When fluorine substituting for oxygen in amorphous InGaZnO₄ with a low density of 5.53 g/cm³ (at an O site with original In–O bond lengths of 2.13, 2.16, 2.22 and 2.34 Å) is calculated with DD-PBE0 (remark: a learned potential made the glass; not checked against measurements; one site in one model; the ion has left its site, so it's more like an interstitial near a neutral vacancy; includes a lasting rearrangement of the glass), the trap depth Ec − Et (+1/−1) is 0.36 eV.